Computed values

formula, symmetry, system, functional, result
erbium copper germanide (ErCuGe), "P63/mmc, no. 194", -, PET-OMat-S (machine-learned potential), "elastic stiffness coefficient c44 63.11 GPa; ν (Hill average) 0.233; isotropic aggregate V_P 4.374 km/s; speed of sound (shear waves, polycrystal) 2.580 km/s; θ_D from the mean sound velocity 320.6 K"
intermetallic HfSc2Cu, "P4/mmm, no. 123", -, PET-OMat-S (machine-learned potential), "elastic stiffness coefficient c44 50.31 GPa; ν (Hill average) 0.291; isotropic aggregate V_P 4.332 km/s; speed of sound (shear waves, polycrystal) 2.352 km/s; θ_D from the mean sound velocity 287.0 K"
intermetallic Ta3Mo4, "I4/mmm, no. 139", -, PET-OMat-S (machine-learned potential), "elastic stiffness coefficient c44 60.23 GPa; ν (Hill average) 0.349; isotropic aggregate V_P 5.005 km/s; speed of sound (shear waves, polycrystal) 2.408 km/s; θ_D from the mean sound velocity 315.4 K"
potassium silver arsenide (K5AgAs2), "R-3m, no. 166", in the Rb5AgAs2 lattice, PET-OMat-S+D3(BJ) (machine-learned potential), "elastic stiffness coefficient c44 3.68 GPa; ν (Hill average) 0.272; isotropic aggregate V_P 2.686 km/s; speed of sound (shear waves, polycrystal) 1.503 km/s; θ_D from the mean sound velocity 151.6 K"
intermetallic Mn3Ni2Cu, "P3m1, no. 156", -, PET-OMat-S (machine-learned potential), "elastic stiffness coefficient c44 71.04 GPa; ν (Hill average) 0.283; isotropic aggregate V_P 5.733 km/s; speed of sound (shear waves, polycrystal) 3.153 km/s; θ_D from the mean sound velocity 471.8 K"
intermetallic Nb3Cu, "P4/nmm, no. 129", -, PET-OMat-S (machine-learned potential), "elastic stiffness coefficient c44 11.76 GPa; ν (Hill average) 0.427; isotropic aggregate V_P 4.798 km/s; speed of sound (shear waves, polycrystal) 1.707 km/s; θ_D from the mean sound velocity 225.1 K"
intermetallic Co4Ag3, "R-3m, no. 166", -, SevenNet-l3i5 (machine-learned potential), "elastic stiffness coefficient c44 43.86 GPa; ν (Hill average) 0.354; isotropic aggregate V_P 4.825 km/s; speed of sound (shear waves, polycrystal) 2.296 km/s; θ_D from the mean sound velocity 318.9 K"
intermetallic Ta4Ti3W, "P4/mmm, no. 123", -, PET-OMAD-S (machine-learned potential), "elastic stiffness coefficient c44 28.96 GPa; ν (Hill average) 0.432; isotropic aggregate V_P 3.661 km/s; speed of sound (shear waves, polycrystal) 1.268 km/s; θ_D from the mean sound velocity 167.5 K"
Sc4SbS3, "I4/mmm, no. 139", -, MACE-MPA-0 (machine-learned potential), "elastic stiffness coefficient c44 34.42 GPa; ν (Hill average) 0.246; isotropic aggregate V_P 5.908 km/s; speed of sound (shear waves, polycrystal) 3.431 km/s; θ_D from the mean sound velocity 418.9 K"
vanadium gold aluminum boride (V4AuAlB2), "P-6m2, no. 187", in the V4AuAlC2 lattice, MACE-MPA-0 (machine-learned potential), "elastic stiffness coefficient c44 84.80 GPa; ν (Hill average) 0.352; isotropic aggregate V_P 5.643 km/s; speed of sound (shear waves, polycrystal) 2.693 km/s; θ_D from the mean sound velocity 389.5 K"
GeGaBiSe, "P3m1, no. 156", -, PET-OMat-S+D3(BJ) (machine-learned potential), elastic stiffness coefficient c44 15.29 GPa; ν (Hill average) 0.273
SnGe2SiSe8, P-4, -, MACE-MPA-0 (machine-learned potential), "elastic stiffness coefficient c44 15.24 GPa; ν (Hill average) 0.238; isotropic aggregate V_P 2.656 km/s; speed of sound (shear waves, polycrystal) 1.556 km/s; θ_D from the mean sound velocity 165.9 K"
intermetallic YZr8, "P6/mmm, no. 191", -, MACE-MPA-0 (machine-learned potential), "elastic stiffness coefficient c44 31.81 GPa; ν (Hill average) 0.301; isotropic aggregate V_P 4.694 km/s; speed of sound (shear waves, polycrystal) 2.506 km/s; θ_D from the mean sound velocity 289.7 K"
Ti2MnAu2CoAl2, "P-4m2, no. 115", -, PET-OMat-S (machine-learned potential), "elastic stiffness coefficient c44 60.78 GPa; ν (Hill average) 0.341; isotropic aggregate V_P 4.687 km/s; speed of sound (shear waves, polycrystal) 2.305 km/s; θ_D from the mean sound velocity 315.4 K"
NbSbO5, "P4/nmm, no. 129", -, PET-MAD-S 1.6 (machine-learned potential), "elastic stiffness coefficient c44 42.26 GPa; ν (Hill average) 0.306; isotropic aggregate V_P 5.707 km/s; speed of sound (shear waves, polycrystal) 3.018 km/s; θ_D from the mean sound velocity 415.3 K"
niobium silicide (Nb10Si7), "P-31m, no. 162", -, PET-OMat-S (machine-learned potential), "elastic stiffness coefficient c44 87.22 GPa; ν (Hill average) 0.264; isotropic aggregate V_P 6.845 km/s; speed of sound (shear waves, polycrystal) 3.876 km/s; θ_D from the mean sound velocity 506.6 K"
ordered Cd0.25Zn0.75S0.5Te0.5, "R3m, no. 160", -, Stillinger-Weber (force field), "elastic stiffness coefficient c44 24.49 GPa; ν (Hill average) 0.340; isotropic aggregate V_P 4.938 km/s; speed of sound (shear waves, polycrystal) 2.433 km/s; θ_D from the mean sound velocity 278.2 K"
ordered Hg0.5Zn0.5S0.5Se0.5, "R3m, no. 160", -, PET-OMAD-S (machine-learned potential), "elastic stiffness coefficient c44 18.85 GPa; ν (Hill average) 0.343; isotropic aggregate V_P 3.627 km/s; speed of sound (shear waves, polycrystal) 1.772 km/s; θ_D from the mean sound velocity 206.3 K"
Hf4SiC3, "P63/mmc, no. 194", -, PET-OMAD-S (machine-learned potential), "elastic stiffness coefficient c44 154.9 GPa; ν (Hill average) 0.225; isotropic aggregate V_P 5.512 km/s; speed of sound (shear waves, polycrystal) 3.284 km/s; θ_D from the mean sound velocity 451.2 K"
intermetallic CoNi3, "I4/mmm, no. 139", -, EAM (force field), "elastic stiffness coefficient c44 118.8 GPa; ν (Hill average) 0.307; isotropic aggregate V_P 5.666 km/s; speed of sound (shear waves, polycrystal) 2.991 km/s; θ_D from the mean sound velocity 448.1 K"
potassium thallium bromide (KTlBr2), "R-3m, no. 166", in the KTlI2 lattice, SevenNet-0 (machine-learned potential), "elastic stiffness coefficient c44 1.79 GPa; ν (Hill average) 0.309; isotropic aggregate V_P 1.385 km/s; speed of sound (shear waves, polycrystal) 0.728 km/s; θ_D from the mean sound velocity 67.50 K"
vanadium manganese cobalt silicide (V2Mn3CoSi2), "R3m, no. 160", -, GGA-PBEsol, "elastic stiffness coefficient c44 146.5 GPa; ν (Hill average) 0.270; isotropic aggregate V_P 7.993 km/s; speed of sound (shear waves, polycrystal) 4.488 km/s; θ_D from the mean sound velocity 671.5 K"
BaSr2CaSb2O, "I4mm, no. 107", -, MACE-MPA-0 (machine-learned potential), "elastic stiffness coefficient c44 17.97 GPa; ν (Hill average) 0.240; isotropic aggregate V_P 3.723 km/s; speed of sound (shear waves, polycrystal) 2.176 km/s; θ_D from the mean sound velocity 227.8 K"
Ge7Si4C3, "R3m, no. 160", -, PET-OMat-S (machine-learned potential), "elastic stiffness coefficient c44 52.09 GPa; ν (Hill average) 0.238; empirically estimated Vickers hardness 8.482 GPa; isotropic aggregate V_P 6.061 km/s; speed of sound (shear waves, polycrystal) 3.553 km/s; θ_D from the mean sound velocity 451.6 K"
TaNi7, P-6m2, -, SevenNet-l3i5 (machine-learned potential), "elastic stiffness coefficient c44 57.38 GPa; ν (Hill average) 0.359; isotropic aggregate V_P 5.271 km/s; speed of sound (shear waves, polycrystal) 2.473 km/s; θ_D from the mean sound velocity 367.2 K"
Sr2CN2F2, "P-3m1, no. 164", -, PET-MAD-S 1.6 (machine-learned potential), elastic stiffness coefficient c44 5.22 GPa; ν (Hill average) 0.401
intermetallic Zr8NiPdGa2, "P422, no. 89", -, MACE-MPA-0 (machine-learned potential), "elastic stiffness coefficient c44 43.87 GPa; ν (Hill average) 0.355; isotropic aggregate V_P 4.634 km/s; speed of sound (shear waves, polycrystal) 2.199 km/s; θ_D from the mean sound velocity 271.1 K"
strontium iron selenide (SrFe2Se4), "I4/m, no. 87", -, SevenNet-0 (machine-learned potential), "elastic stiffness coefficient c44 10.18 GPa; ν (Hill average) 0.288; isotropic aggregate V_P 2.272 km/s; speed of sound (shear waves, polycrystal) 1.240 km/s; θ_D from the mean sound velocity 143.3 K"
ordered LaSe0.8S0.2, "I4/mmm, no. 139", -, PET-OMAD-S (machine-learned potential), elastic stiffness coefficient c44 3.75 GPa; ν (Hill average) 0.392
CuInSi2O6, R3, -, MACE-MPA-0 (machine-learned potential), "elastic stiffness coefficient c44 36.23 GPa; ν (Hill average) 0.318; isotropic aggregate V_P 6.920 km/s; speed of sound (shear waves, polycrystal) 3.574 km/s; θ_D from the mean sound velocity 548.7 K"
barium lanthanum palladium oxide (BaLa2PdO5), "P4/mbm, no. 127", -, SevenNet-0 (machine-learned potential), "elastic stiffness coefficient c44 36.66 GPa; ν (Hill average) 0.325; isotropic aggregate V_P 4.886 km/s; speed of sound (shear waves, polycrystal) 2.487 km/s; θ_D from the mean sound velocity 329.5 K"
intermetallic Cr8Ta, "I4/mmm, no. 139", -, MACE-MPA-0 (machine-learned potential), "elastic stiffness coefficient c44 86.21 GPa; ν (Hill average) 0.294; isotropic aggregate V_P 6.521 km/s; speed of sound (shear waves, polycrystal) 3.523 km/s; θ_D from the mean sound velocity 502.6 K"